{"compound": "bare Ru(0001) versus hydroxylated monoclinic ZrO2(-111), with 4.5 bridging OH per nm²", "system": "initial uptake of (1-ethyl-1,4-cyclohexadiene)(ethylbenzene)ruthenium with no inhibitor, gas-phase precursor at a pressure of 10 Pa", "method": "transition-state theory on r²SCAN+rVV10 (no better than guessing on published processes)", "remark": "this method missed its lab check on sticking probabilities; first steps on ideal surfaces, not a film's selectivity; the limits are for a further step that takes 1 s or no time; this approach missed its lab check on selectivity; uptake on Ru(0001) may be too high; uptake on ZrO2 may be too low", "lower limit of log10 of the uptake rate on Ru(0001) over that on ZrO2 (150 °C)": 9.8, "lower limit of log10 of the uptake rate on Ru(0001) over that on ZrO2 (250 °C)": 9.1, "lower limit of log10 of the uptake rate on Ru(0001) over that on ZrO2 (350 °C)": 8.6, "upper limit of log10 of the uptake rate on Ru(0001) over that on ZrO2 (150 °C)": 15.3, "upper limit of log10 of the uptake rate on Ru(0001) over that on ZrO2 (250 °C)": 16.0, "upper limit of log10 of the uptake rate on Ru(0001) over that on ZrO2 (350 °C)": 15.1}